Calculated properties

| Compound | Symmetry | System | Theory | Remark | Result |
|---|---|---|---|---|---|
| Cr1 P1 S3 Te1 | C2/m | isolated sheet, number of layers: 2 | DFT-HSE06 | - | effective mass of electrons 0.39 m_0 |
| Al2 N4 Sc1 Y1 (11-20) | R3m | slab thickness = 6.2 Å | vdW-DF3-opt1 | - | computed bandgap 1.46 eV |
| MgZnSn2As4 | I-4 | S substituting for As, 1 in 16 | DFT-HSE06 | - | computed largest gap near E_F 0.703 eV; computed HOMO-LUMO energy gap ΔE_HL 0.000 eV |
| hexagonal Gd2O3 | P-3m1 | - | HSE12s | - | net spin magnetisation per cell 84 μB; maximum local spin moment 6.940 μB |
| Ir1 Mg1 Sc2 (110) | P4/mmm | slab thickness = 13.2 Å | PET-OMAD-S (machine-learned potential) | - | surface energy σ 1.12 J m⁻² |
| Cd5 S3 Te2 | Imm2 | - | r²SCAN+D3(BJ)-ATM | - | volume per atom 28.5 Å³ per atom |
| Al4 In1 P5 (100) | I-4 | slab thickness = 4.4 Å | DFT-HSE06 | - | surface energy σ 1.22 J m⁻² |
| CuAlGe | F-43m | neutral Al interstitial, 24-atom cell, from the pure elements | DFT-r2SCAN | - | formation enthalpy 2.20 eV |
| Be3 Hg1 Te4 | P-43m | - | DD-r²SCANH | - | computed bandgap 1.85 eV |
| Cu2 F12 Si1 Sn1 | P-1 | - | DFT-HSE06 | doubtful: two programs disagree under PBEsol | magnetic moment 0.12 μB per atom |
| PdAgCu4Sn2 | Pm | - | DFT-r2SCAN | - | cell length a 4.787 Å; b 4.412 Å; c-axis length 5.759 Å |
| Bi2 Ca1 F8 | - | (100) slab, approximately 8 Å thick, indexed in the ordered unit cell, with Cl on the outermost F sites | HISS | - | CBM depth below vacuum 4.47 eV |
| As2 Ba2 Ca1 Cd2 Mg1 P2 | Cm | - | r²SCAN+rVV10 | doubtful: it includes the strain energy of another functional's geometry | ΔH_f -1.01 eV per atom |
| Cd1 Mg1 Te2 (11-20) | R3m | slab thickness = 9.2 Å | DFT-HSE06 | - | mean distance to the closest neighbouring atom 2.762 Å; film thickness (nucleus to nucleus) 7.433 Å; minimum nearest-neighbour distance 2.729 Å |
| Ca1 Cl1 Cs2 I3 (010) | Immm | slab thickness = 9.1 Å | r²SCAN+D3(BJ) | - | computed bandgap 4.24 eV |
| Al4 As3 In1 Sb2 | C2 | - | DFT-PBEsol | - | lowest zone-centre optic mode frequency (negative when imaginary) 68.74 cm-1 |